Simulation summary

r²SCAN gives Ga2BNSb2 (Imm2) an electronic density of states near the Fermi level (within about 0.2 eV) of 0.362 states/eV per atom.
r²SCAN+SOC gives Pd3Pt (I4/mmm) (on the lattice of Rh3Pt) an electronic density of states near the Fermi level (within about 0.2 eV) of 1.628 states/eV per atom and an avg. Fermi velocity vF of 2.694 10⁵ m/s.
BEEF-vdW predicts that WSnPtS6 (Cm) (remark: doubtful) has an electronic density of states near the Fermi level (within about 0.2 eV) of 0.316 states/eV per atom.
HSE03 gives Pd2Cd3 (P-3m1) an electronic density of states near the Fermi level (within about 0.2 eV) of 0.301 states/eV per atom.